Relaxed structures from a DFT study of these cases:
- an O vacancy with added NH near the interface of amorphous Al2O3 on ZnO(11-20)
- an O vacancy near the interface of amorphous Al2O3 on ZnO(11-20)

They can include metastable forms and reference structures, such as a clean host or a free molecule. Learned potentials proposed many of the starting structures, and made any amorphous part.

A periodic cell (Al50HNO138Zn64, charge +1, net moment 1 μB), relaxed in r2SCAN:
254
Lattice="11.2082 0 0 0 10.4233 0 0 0 24.4161" pbc="T T T"
Zn 7.51 2.714 0.258
O 3.928 7.174 0.523
O 9.678 1.744 0.603
Zn 3.816 5.174 0.623
O 7.557 10.069 0.593
Zn 9.549 10.213 0.603
O 7.538 4.626 0.699
Zn 1.855 2.628 0.805
O 1.859 4.628 0.77
Zn 1.977 7.922 0.782
Zn 7.627 7.95 0.826
O 1.986 9.823 0.812
Zn 3.732 0.083 0.938
O 3.772 2.09 0.855
O 9.46 7.29 0.859
Zn 9.296 5.257 0.952
O 6.719 2.096 2.192
Zn 6.725 0.141 2.299
Zn 10.341 2.532 2.265
O 4.723 4.66 2.289
Zn 6.629 5.221 2.252
Zn 4.817 7.818 2.255
O 4.874 9.807 2.337
O 1.032 1.974 2.404
Zn 4.877 2.695 2.396
O 10.403 4.528 2.38
O 1.117 7.188 2.447
O 6.673 7.216 2.362
Zn 10.473 7.824 2.445
O 10.379 9.778 2.355
Zn 1.026 10.41 2.358
Zn 1.03 5.237 2.478
Zn 7.613 2.634 3.849
O 9.471 1.97 3.942
O 7.583 4.606 3.914
O 3.906 7.214 3.911
O 7.612 9.799 3.894
O 3.906 1.974 3.951
Zn 2.029 2.578 3.986
O 2.024 4.557 4.012
Zn 3.87 5.238 3.952
Zn 9.456 5.176 3.999
O 9.482 7.157 4.02
Zn 2.042 7.845 4.032
Zn 7.618 7.816 3.965
O 2.03 9.813 3.99
Zn 3.904 10.414 3.951
Zn 9.477 10.416 3.966
O 6.716 1.967 5.512
Zn 10.436 2.569 5.541
Zn 6.691 5.199 5.538
Zn 4.838 7.801 5.543
Zn 6.71 10.412 5.526
O 1.098 1.955 5.614
Zn 4.85 2.595 5.556
O 10.436 4.547 5.593
O 4.822 4.575 5.553
Zn 1.09 5.181 5.622
O 1.101 7.16 5.638
O 6.701 7.176 5.6
Zn 10.438 7.784 5.609
O 4.847 9.775 5.555
O 10.434 9.763 5.58
Zn 1.089 10.402 5.596
Zn 7.67 2.557 7.121
O 7.654 4.534 7.133
O 7.662 9.755 7.131
O 3.922 1.942 7.175
O 9.538 1.924 7.193
Zn 2.054 2.564 7.214
O 2.044 4.542 7.228
Zn 9.518 5.149 7.216
Zn 3.905 5.178 7.176
O 9.515 7.131 7.246
O 3.912 7.156 7.182
Zn 2.042 7.778 7.241
Zn 7.654 7.784 7.196
O 2.04 9.753 7.206
Zn 3.905 10.388 7.153
Zn 9.527 10.369 7.212
Zn 6.728 5.165 8.728
O 4.875 9.742 8.748
O 6.771 1.918 8.774
Zn 10.489 2.534 8.785
Zn 4.909 2.557 8.751
O 4.867 4.534 8.783
O 10.473 4.514 8.833
Zn 10.456 7.731 8.829
Zn 4.893 7.772 8.764
O 10.465 9.706 8.841
Zn 1.112 10.374 8.817
Zn 6.742 10.364 8.75
O 1.153 1.93 8.87
Zn 1.134 5.133 8.855
O 1.119 7.12 8.895
O 6.758 7.138 8.855
O 7.678 4.52 10.305
O 7.716 9.672 10.309
Zn 3.922 10.385 10.328
O 4.009 1.938 10.385
O 9.59 1.872 10.437
Zn 7.719 2.541 10.365
Zn 3.969 5.115 10.412
O 3.994 7.095 10.396
Zn 2.164 7.748 10.415
O 2.072 9.704 10.392
Zn 2.144 2.546 10.459
O 2.089 4.534 10.47
Zn 9.561 5.026 10.487
O 9.567 7.042 10.55
Zn 7.69 7.717 10.471
Zn 9.557 10.317 10.477
Zn 10.717 7.795 11.842
O 4.922 9.72 11.891
O 6.789 1.784 12.009
Zn 10.681 2.336 11.98
Zn 6.865 5.071 12.018
Zn 4.865 7.735 12.028
Zn 6.802 10.212 11.977
O 1.354 1.803 12.14
Zn 4.9 2.482 12.057
O 10.592 4.348 12.057
O 4.955 4.505 12.075
O 10.581 9.684 12.121
Zn 1.298 10.274 12.135
Zn 1.225 5.076 12.183
O 1.283 7.141 12.234
O 6.724 7.082 12.229
O 8.134 3.951 12.961
O 8.077 9.287 13.109
O 2.697 9.398 13.229
O 9.333 1.421 13.428
O 3.768 1.59 13.387
Al 7.782 2.322 13.399
O 2.501 4.161 13.377
O 3.787 6.764 13.404
Al 4.197 10.304 13.497
Al 4.046 5.005 13.572
Al 2.33 7.746 13.607
Al 9.801 4.607 13.681
Al 7.689 7.669 13.659
Al 2.216 2.395 13.774
N 8.666 6.072 13.847
Al 9.64 9.916 13.784
O 0.563 2.852 14.341
O 0.187 5.499 14.32
O 5.588 9.913 14.425
O 9.889 8.18 14.521
O 11.114 0.18 14.608
H 8.148 5.654 14.639
O 6.856 1.929 14.836
O 4.944 4.188 14.838
Al 10.425 1.868 14.865
O 9.49 3.554 15.092
Al 11.117 7.029 15.115
O 1.336 8.085 15.077
Al 1.282 4.332 15.319
Al 6.817 0.181 15.404
O 7.395 7.598 15.451
O 8.601 10.145 15.575
O 2.433 0.356 15.728
O 2.726 5.523 15.712
Al 1.016 9.819 15.73
O 2.51 2.972 15.762
Al 6.192 3.213 15.924
Al 3.797 4.13 16.247
O 6.901 4.919 16.205
Al 8.973 8.069 16.192
O 4.893 7.714 16.346
Al 6.271 6.584 16.48
O 10.146 1.75 16.625
O 10.246 6.792 16.603
Al 9.93 3.512 16.816
O 0.282 4.399 16.827
Al 3.175 1.486 16.876
O 4.671 2.652 16.893
Al 3.404 6.718 17.006
O 6.333 0.084 17.079
Al 9.449 0.169 17.166
O 11.074 9.674 17.187
O 7.291 2.786 17.333
O 4.553 5.352 17.454
O 1.688 6.816 17.726
Al 4.987 9.1 17.668
O 8.739 8.806 17.778
O 3.915 0.051 17.875
Al 7.409 4.628 17.917
Al 0.11 5.934 17.967
O 9.178 4.454 18.145
O 7.127 6.577 18.062
Al 6.997 1.3 18.23
O 2.142 1.616 18.438
O 3.852 7.854 18.455
O 8.645 0.777 18.642
O 2.776 4.168 18.885
Al 7.572 8.081 18.906
Al 11.059 9.008 18.871
Al 1.312 3.066 19.128
Al 4.499 4.518 19.055
O 10.66 7.288 19.146
Al 2.8 0.146 19.218
O 6.251 4.171 19.227
Al 2.314 7.649 19.163
O 6.121 9.099 19.155
O 1.597 9.248 19.3
O 10.847 2.391 19.361
O 0.363 4.749 19.367
Al 9.954 3.963 19.752
O 6.261 1.494 19.915
Al 9.667 1.277 20.113
O 10.362 9.956 20.197
O 8.63 2.795 20.321
Al 6.955 3.149 20.531
O 2.144 6.641 20.507
O 8.138 7.729 20.526
Al 5.71 10.268 20.453
Al 2.33 4.817 20.704
Al 9.782 6.959 20.678
O 3.9 10.313 20.664
O 4.188 4.749 20.8
O 1.747 3.06 20.892
O 9.473 5.23 20.93
O 6.867 4.396 21.814
O 11.023 7.649 21.784
O 6.631 9.664 21.84
O 1.369 0.172 22.029
O 10.132 1.183 21.982
Al 10.866 9.928 21.966
Al 5.278 5.094 22.127
Al 7.092 7.791 22.133
Al 1.633 1.978 22.223
O 5.446 6.853 22.157
Al 1.59 7.1 22.169
Al 3.125 10.12 22.349
O 1.834 5.278 22.396
Al 8.637 4.942 22.529
O 2.918 8.281 22.545
O 3.287 1.587 22.731
O 8.473 6.795 22.802
O 8.764 3.294 23.121
Al 10.107 2.272 23.387
Al 4.566 7.933 23.416
O 0.663 2.783 23.514
O 4.615 4.178 23.516
O 10.155 9.23 23.456
O 6.113 1.583 23.634
O 10.288 5.317 23.612
Al 10.213 7.369 23.575
O 4.505 9.819 23.579
Al 6.352 10.174 23.609
Al 4.543 2.403 23.68
Al 0.831 5.075 23.791
O 6.38 8.26 23.818
O 0.858 6.99 23.934

A periodic cell (Al50HNO138Zn64, charge +2), relaxed in r2SCAN:
254
Lattice="11.2082 0 0 0 10.4233 0 0 0 24.4161" pbc="T T T"
Zn 7.518 2.674 0.283
O 3.932 7.178 0.527
O 9.662 1.763 0.6
Zn 3.825 5.178 0.609
O 7.562 10.066 0.599
Zn 9.551 10.223 0.586
Zn 1.868 2.636 0.803
O 1.87 4.631 0.765
O 7.568 4.572 0.784
Zn 1.979 7.916 0.757
Zn 7.635 7.944 0.805
Zn 3.746 0.09 0.923
O 3.782 2.095 0.86
Zn 9.319 5.257 0.933
O 9.465 7.283 0.852
O 2.003 9.809 0.864
O 6.717 2.091 2.218
Zn 4.821 7.826 2.244
Zn 6.727 0.136 2.3
Zn 10.344 2.546 2.262
O 4.735 4.67 2.291
Zn 6.63 5.232 2.285
O 4.873 9.815 2.342
O 10.378 9.794 2.349
Zn 1.024 0 2.377
O 1.034 1.983 2.403
Zn 4.877 2.701 2.4
O 10.413 4.541 2.382
O 1.121 7.205 2.441
O 6.681 7.217 2.358
Zn 10.478 7.836 2.425
Zn 1.042 5.251 2.461
O 9.476 1.986 3.939
Zn 7.617 2.643 3.865
O 7.589 4.62 3.93
O 3.916 7.229 3.909
O 7.616 9.811 3.903
Zn 3.911 0.006 3.955
Zn 9.479 0.01 3.963
O 3.908 1.989 3.958
Zn 2.031 2.597 3.986
O 2.032 4.577 4.004
Zn 9.469 5.192 3.994
Zn 3.878 5.254 3.955
O 9.49 7.175 3.999
Zn 7.628 7.828 3.963
Zn 2.053 7.859 4.023
O 2.033 9.829 3.995
Zn 6.718 0.001 5.545
O 6.721 1.982 5.518
Zn 10.441 2.587 5.548
Zn 4.849 7.818 5.548
O 1.104 1.973 5.609
Zn 4.855 2.61 5.567
O 4.833 4.591 5.55
O 10.446 4.565 5.58
Zn 1.1 5.199 5.621
Zn 6.7 5.216 5.563
O 1.112 7.181 5.62
O 6.711 7.191 5.59
Zn 10.449 7.804 5.591
O 4.852 9.793 5.555
O 10.437 9.784 5.57
Zn 1.092 10.421 5.608
Zn 7.673 2.568 7.142
O 7.659 4.549 7.144
O 7.661 9.764 7.142
O 9.537 1.933 7.177
O 3.933 1.958 7.173
Zn 2.063 2.579 7.222
O 2.062 4.557 7.21
Zn 3.922 5.192 7.191
Zn 9.529 5.166 7.217
O 9.525 7.147 7.196
O 3.929 7.169 7.169
Zn 2.061 7.79 7.238
Zn 7.662 7.788 7.21
O 2.052 9.768 7.195
Zn 3.918 10.403 7.172
Zn 9.525 10.379 7.223
O 6.768 1.92 8.77
Zn 10.494 2.504 8.799
Zn 4.906 2.566 8.778
O 4.87 4.545 8.792
O 10.495 4.485 8.789
Zn 6.739 5.164 8.77
O 6.74 7.14 8.834
Zn 4.875 7.779 8.793
Zn 10.488 7.758 8.798
O 10.472 9.733 8.827
O 4.876 9.753 8.754
Zn 1.121 10.379 8.827
Zn 6.75 10.361 8.791
O 1.169 1.933 8.852
Zn 1.142 5.141 8.855
O 1.146 7.125 8.853
O 7.704 4.502 10.325
O 7.715 9.674 10.341
O 9.6 1.823 10.418
O 3.999 1.936 10.382
Zn 7.746 2.516 10.369
Zn 9.61 5.035 10.447
Zn 3.929 5.137 10.422
O 3.962 7.116 10.396
O 9.583 7.05 10.368
O 2.061 9.708 10.388
Zn 3.906 10.378 10.356
Zn 2.128 2.544 10.485
O 2.061 4.532 10.467
Zn 2.095 7.742 10.465
Zn 7.709 7.709 10.456
Zn 9.586 10.251 10.547
O 4.931 9.737 11.897
O 6.81 1.83 12.012
Zn 10.649 2.337 12.008
Zn 6.792 5.053 12.016
Zn 4.87 7.746 12.042
Zn 6.814 10.231 12.039
O 1.329 1.78 12.13
Zn 4.903 2.48 12.065
O 10.559 4.31 12.062
O 4.911 4.503 12.057
Zn 10.496 7.628 12.081
Zn 1.217 10.234 12.149
Zn 1.171 5.089 12.214
H 8.784 6.114 12.232
O 1.25 7.146 12.218
O 6.712 7.076 12.21
O 10.542 9.603 12.183
O 8.041 4.098 13.11
N 9.202 6.502 13.074
O 8.06 9.307 13.183
O 2.679 9.4 13.196
O 9.334 1.515 13.411
O 3.75 1.597 13.368
Al 7.78 2.418 13.415
O 2.492 4.165 13.353
O 3.774 6.774 13.39
Al 4.166 10.312 13.498
Al 4.024 5.018 13.574
Al 7.811 7.616 13.593
Al 2.31 7.748 13.58
Al 2.202 2.406 13.737
Al 9.721 4.779 13.675
Al 9.603 9.931 13.903
O 0.587 2.865 14.358
O 0.218 5.525 14.367
O 5.551 9.951 14.441
O 11.122 0.239 14.607
O 6.806 1.979 14.804
O 4.934 4.212 14.834
O 9.927 8.293 14.808
Al 10.415 1.926 14.855
O 9.53 3.674 15.098
O 1.377 8.108 15.088
Al 11.163 7.058 15.169
Al 1.285 4.331 15.326
O 7.499 7.353 15.341
Al 6.806 0.244 15.37
O 8.575 10.37 15.518
O 2.455 0.342 15.733
O 2.737 5.533 15.704
Al 1.004 9.84 15.723
O 2.532 2.968 15.759
Al 6.181 3.215 15.929
Al 3.8 4.148 16.243
O 6.879 4.857 16.245
O 4.96 7.707 16.321
Al 8.97 7.792 16.279
Al 6.295 6.524 16.427
O 10.158 1.796 16.619
O 10.302 6.646 16.649
Al 9.971 3.549 16.811
Al 3.185 1.502 16.861
O 4.67 2.676 16.911
O 0.365 4.348 16.898
Al 3.438 6.74 16.98
O 6.34 0.063 17.055
Al 9.455 0.17 17.099
O 11.102 9.719 17.212
O 7.282 2.744 17.349
O 4.555 5.368 17.458
Al 5.029 9.119 17.619
O 1.73 6.82 17.733
O 8.716 8.793 17.69
O 3.947 0.07 17.86
Al 7.426 4.585 17.914
Al 0.185 5.911 17.995
O 7.202 6.582 18.001
Al 7.017 1.253 18.22
O 9.191 4.426 18.163
O 2.154 1.611 18.427
O 3.882 7.891 18.415
O 8.672 0.743 18.627
O 2.775 4.167 18.871
Al 7.587 8.086 18.879
Al 11.11 9.042 18.873
Al 4.501 4.505 19.036
Al 1.322 3.056 19.102
O 10.694 7.317 19.133
O 6.144 9.105 19.144
Al 2.833 0.155 19.198
O 6.259 4.176 19.229
Al 2.363 7.665 19.154
O 1.637 9.259 19.319
O 10.861 2.393 19.372
O 0.39 4.762 19.426
Al 9.969 3.956 19.757
O 6.283 1.479 19.912
Al 9.678 1.268 20.091
O 10.388 9.959 20.213
O 8.643 2.785 20.343
Al 5.723 10.26 20.441
Al 6.958 3.134 20.509
O 2.178 6.658 20.5
O 8.152 7.728 20.51
Al 9.804 6.965 20.637
Al 2.313 4.818 20.666
O 3.916 10.317 20.664
O 4.184 4.739 20.785
O 1.765 3.046 20.878
O 9.47 5.24 20.916
O 6.867 4.387 21.805
O 11.02 7.618 21.79
O 6.634 9.657 21.841
O 10.13 1.193 21.996
Al 10.873 9.949 21.975
O 1.374 0.181 22.06
Al 5.272 5.091 22.102
Al 7.093 7.79 22.115
Al 1.645 1.989 22.217
O 5.446 6.852 22.153
Al 1.597 7.093 22.153
Al 3.133 10.125 22.334
O 1.83 5.274 22.373
Al 8.617 4.952 22.484
O 2.915 8.284 22.559
O 3.295 1.592 22.741
O 8.448 6.782 22.819
O 8.749 3.316 23.139
Al 10.111 2.291 23.381
Al 4.566 7.931 23.409
O 0.667 2.808 23.512
O 4.634 4.185 23.517
O 10.167 9.225 23.459
O 10.29 5.306 23.608
Al 10.22 7.36 23.555
O 4.506 9.822 23.582
Al 6.354 10.168 23.605
O 6.123 1.579 23.657
Al 4.554 2.409 23.678
Al 0.838 5.051 23.77
O 6.377 8.26 23.82
O 0.862 6.974 23.934

A periodic cell (Al50HNO138Zn64, charge +2), relaxed in r2SCAN:
254
Lattice="11.2082 0 0 0 10.4233 0 0 0 24.4161" pbc="T T T"
Zn 7.535 2.698 0.268
O 3.93 7.165 0.537
O 9.691 1.74 0.588
Zn 3.823 5.165 0.638
O 7.572 10.062 0.61
Zn 9.566 10.206 0.603
O 7.559 4.62 0.678
Zn 1.873 2.621 0.815
O 1.868 4.614 0.77
Zn 1.979 7.91 0.792
O 1.991 9.815 0.796
O 3.787 2.078 0.867
O 9.475 7.282 0.864
Zn 7.643 7.952 0.862
Zn 3.735 0.071 0.962
Zn 9.311 5.255 0.97
O 6.733 2.093 2.187
Zn 6.648 5.208 2.242
Zn 6.734 0.139 2.318
Zn 10.351 2.524 2.261
O 4.74 4.654 2.296
Zn 4.829 7.807 2.276
O 4.885 9.797 2.348
O 1.041 1.963 2.401
Zn 4.891 2.689 2.41
O 10.414 4.521 2.389
O 6.684 7.203 2.38
O 10.388 9.771 2.351
Zn 1.037 10.398 2.355
Zn 1.041 5.23 2.483
O 1.126 7.181 2.453
Zn 10.482 7.818 2.461
O 9.479 1.965 3.934
Zn 7.623 2.631 3.851
O 7.594 4.602 3.914
O 3.917 7.209 3.931
O 7.62 9.792 3.906
O 3.913 1.968 3.957
Zn 2.036 2.571 3.986
O 2.035 4.551 4.016
Zn 3.883 5.233 3.961
Zn 9.467 5.173 4.01
O 9.493 7.153 4.033
Zn 2.052 7.839 4.042
Zn 7.627 7.808 3.986
O 2.038 9.807 3.986
Zn 3.912 10.407 3.966
Zn 9.485 10.411 3.963
O 6.718 1.965 5.507
Zn 10.441 2.571 5.53
Zn 6.699 5.199 5.537
Zn 6.714 10.409 5.534
O 1.101 1.953 5.612
Zn 4.852 2.594 5.564
O 10.444 4.549 5.609
O 4.83 4.574 5.567
Zn 1.1 5.181 5.622
O 1.111 7.16 5.649
O 6.71 7.174 5.621
Zn 4.845 7.799 5.568
Zn 10.446 7.782 5.628
O 4.85 9.773 5.572
O 10.439 9.76 5.575
Zn 1.094 10.399 5.592
Zn 7.668 2.561 7.11
O 7.66 4.539 7.142
O 7.659 9.76 7.148
O 3.92 1.95 7.184
O 9.534 1.931 7.178
Zn 2.053 2.566 7.21
O 2.05 4.545 7.236
Zn 3.911 5.184 7.183
Zn 9.523 5.162 7.226
O 3.925 7.161 7.215
Zn 2.052 7.784 7.249
Zn 7.664 7.788 7.215
O 2.042 9.759 7.208
Zn 3.905 10.393 7.166
Zn 9.525 10.374 7.197
O 9.527 7.14 7.272
Zn 6.736 5.182 8.721
Zn 6.72 10.375 8.749
O 6.747 1.931 8.758
Zn 4.889 2.579 8.76
Zn 10.49 2.564 8.752
O 4.868 4.56 8.814
Zn 1.12 5.153 8.839
Zn 4.894 7.78 8.803
O 4.86 9.75 8.773
O 10.46 9.709 8.822
Zn 1.104 10.38 8.808
O 1.145 1.939 8.872
O 10.46 4.54 8.871
O 1.14 7.132 8.911
O 6.766 7.152 8.887
Zn 10.471 7.734 8.869
Zn 7.705 2.538 10.325
O 7.683 4.519 10.327
O 7.674 9.732 10.348
O 4.005 1.949 10.401
O 9.566 1.895 10.38
Zn 3.915 5.174 10.396
Zn 2.159 7.781 10.44
O 2.053 9.738 10.404
Zn 9.534 10.334 10.423
Zn 3.914 10.389 10.354
Zn 2.138 2.535 10.457
O 2.063 4.528 10.465
Zn 9.557 5.077 10.527
O 4.016 7.147 10.475
Zn 7.705 7.774 10.485
O 9.575 7.075 10.587
Zn 6.663 5.172 11.826
Zn 10.645 2.3 11.916
O 4.912 9.785 11.948
Zn 10.622 7.811 12.016
Zn 6.791 10.297 12.021
O 6.825 1.945 12.051
Zn 4.884 2.503 12.069
O 10.545 4.315 12.127
O 4.841 4.529 12.089
Zn 1.216 5.106 12.124
Zn 4.928 7.793 12.12
O 10.495 9.769 12.083
Zn 1.227 10.292 12.122
O 1.317 1.84 12.169
O 1.257 7.144 12.226
O 6.814 7.089 12.251
O 7.796 4.267 13.168
O 7.927 9.295 13.217
O 2.633 9.431 13.228
O 9.31 1.537 13.378
O 3.717 1.652 13.396
O 3.764 6.808 13.448
Al 7.781 2.474 13.473
O 2.427 4.235 13.461
Al 4.12 10.355 13.531
Al 4.01 5.049 13.612
Al 2.283 7.773 13.589
Al 7.929 7.511 13.673
Al 9.531 9.921 13.741
Al 2.156 2.44 13.775
N 8.495 5.429 13.822
Al 10.159 4.463 13.877
O 9.805 7.879 13.959
O 0.451 2.946 14.347
O 0.247 5.554 14.413
O 5.439 9.963 14.538
O 11.057 0.119 14.557
O 6.8 1.925 14.807
H 8.135 5.318 14.773
Al 10.381 1.791 14.872
O 4.936 4.245 14.888
O 1.225 8.109 15.04
Al 10.982 7.106 15.054
O 9.425 3.444 15.167
Al 6.828 0.142 15.339
Al 1.363 4.396 15.341
O 7.485 7.313 15.422
O 8.63 10.29 15.478
O 2.379 0.392 15.688
O 2.495 2.985 15.743
Al 0.986 9.823 15.712
O 2.764 5.543 15.787
Al 6.124 3.128 15.926
Al 3.789 4.134 16.299
O 6.911 4.778 16.341
O 4.918 7.686 16.335
Al 6.174 6.423 16.513
O 10.214 6.71 16.572
O 10.279 1.666 16.653
O 0.342 4.398 16.844
Al 8.625 7.406 16.788
Al 3.152 1.469 16.857
O 4.633 2.648 16.908
Al 10.071 3.405 16.859
Al 3.439 6.75 17.03
O 6.38 10.367 17.045
Al 9.467 0.058 17.102
O 11.12 9.623 17.181
O 7.233 2.553 17.317
O 4.652 5.397 17.473
Al 5.027 9.111 17.614
O 3.916 0.038 17.832
O 1.732 6.851 17.755
O 8.776 8.822 17.8
Al 7.473 4.203 17.912
O 7.304 6.798 17.922
Al 0.208 5.915 17.996
O 9.21 4.328 18.128
Al 7.008 1.105 18.272
O 2.163 1.607 18.43
O 3.92 7.864 18.471
O 8.693 0.716 18.625
O 2.831 4.168 18.825
Al 11.105 8.987 18.864
Al 7.578 8.244 19.001
Al 1.362 3.056 19.131
Al 4.551 4.506 19.061
O 10.649 7.257 19.116
Al 2.83 0.143 19.209
O 6.302 4.123 19.231
Al 2.387 7.666 19.199
O 6.117 9.191 19.192
O 1.635 9.243 19.315
O 10.891 2.382 19.366
O 0.404 4.733 19.379
Al 9.991 3.937 19.776
O 6.287 1.464 19.951
Al 9.705 1.243 20.091
O 10.397 9.924 20.192
O 8.651 2.766 20.287
O 2.177 6.631 20.513
Al 5.689 10.287 20.537
Al 6.986 3.104 20.582
O 8.147 7.741 20.554
Al 2.37 4.817 20.72
Al 9.789 6.947 20.684
O 3.893 10.32 20.679
O 4.224 4.745 20.79
O 1.819 3.055 20.878
O 9.481 5.215 20.921
O 6.879 4.386 21.817
O 11.042 7.628 21.772
O 6.644 9.65 21.876
O 1.378 0.177 22.039
O 10.145 1.169 21.961
Al 10.884 9.919 21.969
Al 5.296 5.085 22.146
Al 1.659 1.982 22.222
O 5.458 6.845 22.173
Al 1.602 7.088 22.183
Al 7.101 7.78 22.181
O 1.851 5.265 22.396
Al 3.121 10.114 22.38
Al 8.659 4.931 22.549
O 2.927 8.273 22.549
O 3.302 1.58 22.745
O 8.493 6.782 22.801
O 8.768 3.265 23.086
Al 10.119 2.26 23.37
Al 4.572 7.924 23.439
O 10.168 9.216 23.45
O 0.671 2.798 23.49
O 4.62 4.169 23.519
O 6.128 1.573 23.631
O 10.295 5.295 23.611
Al 10.228 7.357 23.583
O 4.515 9.808 23.591
Al 6.361 10.164 23.644
Al 4.558 2.393 23.697
Al 0.838 5.041 23.788
O 0.866 6.97 23.933
O 6.388 8.243 23.851
